{"formula": "Ac1 As1 O1 Zn1", "sg": "P4/nmm, #129", "case": "(101) face, film 7.6 angstroms in thickness", "xc": "HSE06", "theoretical smallest direct gap [eV]": 1.686}
{"formula": "H2 In1 O5 P1", "sg": "P-1, #2", "xc": "r2SCAN", "theoretical smallest direct gap [eV]": 4.469}
{"formula": "indium aluminum nitride (In2AlN3)", "sg": "P-3m1, #164", "case": "(11-20) face, film 9.4 angstroms in thickness", "xc": "HSE06", "theoretical smallest direct gap [eV]": 0.226}
{"formula": "α-sodium monouranate", "case": "(100) face, film 11.4 angstroms in thickness", "xc": "HISS+SOC", "theoretical smallest direct gap [eV]": 4.259}
{"formula": "titanium gallium fluoride (TiGa2F8)", "sg": "C2/m, #12", "xc": "HSE06", "theoretical smallest direct gap [eV]": 3.450}
{"formula": "Bi1 N1 Sr2 Zn1", "sg": "P21/m, #11", "case": "(010) face, film 4.2 angstroms in thickness", "xc": "PBEsol", "theoretical smallest direct gap [eV]": 0.282}
{"formula": "cesium silver vanadium sulfide (Cs2AgVS4)", "sg": "Fddd, #70", "case": "(010) face, film 7.0 angstroms in thickness", "xc": "HISS", "theoretical smallest direct gap [eV]": 2.923}
{"formula": "Bi2O2S", "sg": "Pnnm", "case": "(100) surface, 7.6 Å film", "xc": "HSE06", "theoretical smallest direct gap [eV]": 2.616}